A (100) film of TiNb2Ga2 (about 14 Å thick (on the ordered crystal's own axes), with In for the outermost Ga) was studied in r2SCAN meta-GGA (remark: doubtful), where its work function Φ equals 4.07 eV.

AgAu₆Mg (P6̄m2) was studied in r2SCAN meta-GGA, where its lattice parameter along the a axis equals 5.793 Å and its c-axis lattice parameter equals 4.785 Å.

Within HLE17, FePt2Ni (C2/m) is found to have a magnetic moment per atom of 1.18 μ_B/atom.

Within DFT (PBEsol), Ir₄Fe₃Cr (I4/mmm) (remark: doubtful) is found to have a bulk elastic modulus of 250 GPa.

Within r²SCAN+D3(BJ)-ATM+SOC, the point defect Sn_Al (site 6 of 7) in Al₄Mo (Cm) (sublattice concentration 1/24) is found to have a near-Fermi-level density of states (DOS, window half-width ≈ 0.4 eV) of 0.276 states/eV per atom.

Within MEAM (force field), Ni₃FeCo₄ (P6̄m2) is found to have a C44 of 82.97 GPa, an ω_max(Γ) of the simulation cell of 308.2 cm^-1, an enthalpy of mixing ΔH_mix from the P6̄m2 end members CoNi and CoFe of -10.30 meV per atom, a ν (Hill average) of 0.321, a polycrystalline longitudinal sound velocity of 6.178 km/s and a transverse sound velocity v_t of the polycrystalline aggregate of 3.174 km/s.

The point defect Al_Ge (site 1 of 3) in Nb₃Ti₃Ge₄ (C2) (sublattice concentration 1/12) was studied in N12 (remark: doubtful: it includes the strain energy of another functional's geometry), where its energy of substitution equals 1.11 eV.

Within r²SCAN+SOC, the point defect Pb_Sn in BiSn₄La₃ (I4/mcm) (sublattice concentration 1/16) (remark: doubtful: it includes the strain energy of another functional's geometry) is found to have an energy of substitution of 0.13 eV.